According to r²SCAN+rVV10, C20H20CdN2O8 in P-1 has an electron mass within layers of 5.6 m_e, an electron density of states mass of 6.3 m_e, an effective density of conduction states at 300 K of 3.9e+20 per cm³, a distance to the next conduction band of 1.11 eV, a hole mass of 42 m_e and a hole mass within layers of 44 m_e.